Simulation summary

We ran LDA on a neutral Mo-on-W antisite in WMoS2Se2 (P3m1) (24-atom cell, from the pure elements) (remark: doubtful: it includes the strain energy of another functional's geometry) and found that its formation energy E_f is -0.37 eV.

When a neutral missing Na atom in antifluorite disodium sulfide (48-atom cell, S-rich) is calculated with PBEsol, the formation energy E_f is 1.38 eV.

We ran PBEsol on a neutral Al vacancy in GaAl3N4 (P-43m) (32-atom cell, from the pure elements) and found that its formation energy E_f is 9.40 eV.

We ran LDA on a neutral Se antisite on the Sn site in TiSnSe4 (P3m1) (24-atom cell, from the pure elements) (remark: doubtful: it includes the strain energy of another functional's geometry) and found that its formation energy E_f is 1.31 eV.